Computed values

Task: estimate the DFT-PBEsol result for the (101) face of tetragonal Mn5Nb4Zr [P4/mmm] (6.0 Å thick layer).
Answer: workfunction 3.9 eV

Q: What does DFT-r2SCAN give for monoclinic Co3Ir6ScZr2 [C2/m]?
A: The K_0 is 220 GPa.

Task: estimate the DFT-PBEsol result for indium on the gold site in tetragonal Au2BaGaMg [I-4m2] (substituted fraction x = 1/10).
Answer: average DOS within approximately ±0.4 eV of the Fermi level 0.544 states/eV per atom

Task: estimate the DFT-HSE06 result for titanium on the vanadium site (site 2 of 2) in tetragonal Mo5V3 [P4/mmm] (doped with 8.33% titanium).
Answer: average DOS within approximately ±0.4 eV of the Fermi level 0.521 states/eV per atom

Task: estimate the DFT-PBEsol result for iridium on the arsenic site in cubic AsCu3S4 [P-43m] (substituted fraction x = 1/4).
Answer: average DOS within approximately ±0.4 eV of the Fermi level 0.392 states/eV per atom

Task: estimate the DFT-PBEsol result for the neutral oxygen vacancy (site 4 of 7) in triclinic O7Ta2Th [P-1] (40-atom cell, μ_i = μ_i(pure element)) (remark: doubtful: it relaxed to a cell whose proportions differ from the given one's by over 8%).
Answer: ΔE_f 5.7 eV

Task: estimate the rSCAN result for hexagonal PdS (palladium(II) sulfide) [P63/mmc].
Answer: calculated E_g 0.0 eV
Experimentally, PdS (P42/m) has a band gap of 1.6 eV.

Task: estimate the DFT-HSE06 result for the (110) face of tetragonal Ag2CaSr [P4/mmm] (8.0 Å thick layer).
Answer: workfunction 2.7 eV

Task: estimate the PET-OMat-S (machine-learned potential) result for orthorhombic Cr2V [Cmcm].
Answer: formation energy per atom -0.1 eV per atom

Q: What does r2SCAN+D3(BJ) give for a free-standing 2D crystal of monoclinic Mo3NbS4Se4 [Cm] (2 layers thick)?
A: The average nearest-neighbor distance is 2.456 Å, the distance between the outermost atomic planes is 9.559 Å and the average spacing between neighboring layers is 6.237 Å.

Q: What does DFT-r2SCAN give for Ca6SeTeS4 [C2]?
A: The average distance from Te to its 6 nearest neighbors is 3.055 Å and the average distance from S to its 6 nearest neighbors is 2.901 Å.

Q: What does DFT-HSE06 give for the (100) face of tetragonal CdPb4S3Se2 [I4mm] (4.2 Å thick layer)?
A: The conduction band minimum below the vacuum level is 3.1 eV.

Q: What does optB88-vdW give for the neutral sulfur vacancy in trigonal In4SSe3 [P-3m1] (48-atom cell, μ_i = μ_i(pure element)) (remark: doubtful: it includes the strain energy of another functional's geometry)?
A: The ΔE_f is 2.5 eV.

Q: What does rev-vdW-DF2 give for a neutral Nb interstitial in HfNb5C4 [P-1] (30-atom cell, from the pure elements) (remark: doubtful: it includes the strain energy of another functional's geometry)?
A: The ΔE_f is 4.9 eV.

Q: What does DFT-r2SCAN give for the (10-10) surface of CaCu2Al [P63/mmc] (7.3 Å film)?
A: The average DOS within approximately ±0.2 eV of the Fermi level is 0.572 states/eV per atom.

Task: estimate the DFT-HSE06 result for the (010) face of monoclinic Sc3SiTe2 [C2/m] (12.0 Å thick layer).
Answer: workfunction 3.6 eV